Calculated properties

We ran r2SCAN on wurtzite AlN with 16.7% Sc on the cation sublattice ((0001) film at +2% biaxial strain, one quasi-random Al40Sc8N48 cell) (remark: not checked against measurements) and found that its lattice parameter a is 3.247 Å and its c-axis lattice constant is 4.916 Å. We ran r²SCAN+rVV10 on the reaction O-H* + RuO4 → O-RuO3(OH)* at a full inhibitor layer of (dimethylamino)trimethylsilane (bound by SiMe3(NMe2) + H* → SiC3H9* + C2H7N; 2.8 per nm²), less one molecule per cell, on a-SiO2 (4.1 OH/nm²) (1.45 nm² cell) (remark: one patch of a glass that a learned potential made; the slab has a lower form) and found that its shorter forming-or-breaking H-O distance at the TS is 1.10 Å, its larger reactive H-O separation at the transition state is 1.38 Å and its TS bond length of the reacting Ru–O pair is 2.24 Å.